Computed values

Within PBEsol with a finer k-mesh on r2SCAN+rVV10 geometries, a shorted capacitor of polar (Pca21) Hf0.5Zr0.5O2 (001) between W(110) electrodes (8 cation planes thick, ordered alloy, bcc W strained to fit the film, abrupt single-domain model, polarization counted from cubic fluorite, with 1/2 O removed and 1/2 N added for each outermost cation at its top interface, at the bottom electrode) (remark: the same calculation in r2SCAN+rVV10 missed its lab check; includes any change in the interface's bonding) is found to have a change in electron Schottky barrier height on polarization reversal (P away from minus toward the electrode) of -0.52 eV. Within r2SCAN+rVV10, a wurtzite Al₀.₆₇Sc₀.₃₃N(0001) film sandwiched between two Mo(110) electrodes under short-circuit boundary conditions (8 cation planes thick, ordered alloy with zigzag chains of the rarer cation, bcc Mo strained to fit the film, abrupt single-domain model, with Sc in place of all the outermost cations at its top interface, at the bottom electrode) (remark: this method missed its lab check; carriers spilled into the film in r2SCAN+rVV10, so barriers and fields reflect a pinned band edge, not the interface; includes any change in the interface's bonding) is found to have a change in electron Schottky barrier height on polarization reversal (P away from minus toward the electrode) of -0.60 eV and an effective screening length λ_eff of -0.022 angstrom.